a 4-layer stack of WSe2 in AbA BcB CbC BcB stacking, sites lettered from the bottom, anions in capitals; rev-vdW-DF2 (remark: not checked against measurements); separation of the closest atomic planes of layers 1 and 2 (numbered bottom to top): 3.184 Å; separation of the closest atomic planes of layers 2 and 3 (numbered bottom to top): 3.176 Å; separation of the closest atomic planes of layers 3 and 4 (numbered bottom to top): 3.176 Å
4-layer MoS2 film with an AbA/BcB/AbA/BaB stacking sequence, sites labeled bottom to top, uppercase for anions and lowercase for cations; optB86b-vdW (remark: not checked against measurements); separation of the closest atomic planes of layers 1 and 2 (numbered bottom to top): 3.036 Å; separation of the closest atomic planes of layers 2 and 3 (numbered bottom to top): 3.035 Å; separation of the closest atomic planes of layers 3 and 4 (numbered bottom to top): 3.059 Å
a 3-layer stack of BN in Ab Bc Ca stacking, sites lettered from the bottom, anions in capitals; rev-vdW-DF2 (remark: not checked against measurements); separation of the closest atomic planes of layers 1 and 2 (numbered bottom to top): 3.274 Å; separation of the closest atomic planes of layers 2 and 3 (numbered bottom to top): 3.274 Å
a 5-layer stack of WS2 in AbA BcB AbA BcB AbA stacking, sites lettered from the bottom, anions in capitals; rev-vdW-DF2 (remark: not checked against measurements); separation of the closest atomic planes of layers 1 and 2 (numbered bottom to top): 3.051 Å; separation of the closest atomic planes of layers 2 and 3 (numbered bottom to top): 3.050 Å; separation of the closest atomic planes of layers 3 and 4 (numbered bottom to top): 3.050 Å; separation of the closest atomic planes of layers 4 and 5 (numbered bottom to top): 3.051 Å